DFT results

compound & symmetry & case & method & result \\
\hline
monoclinic Mg2C2O3Te3 & C2 & - & DFT (PBE) & formation energy from the elements -0.75 eV/atom \\
orthorhombic PtPd3Ni2Si3 & Amm2 & +1% uniaxial strain along [001] & DFT (PBEsol) & longest Pt–X distance (X = first-shell neighbor) 2.437 Å; mean transverse normal strain -0.380 % \\